1. TlBaBiTeO6 (P4/nmm): r2SCAN+rVV10 net magnetic moment 0.00 μB/atom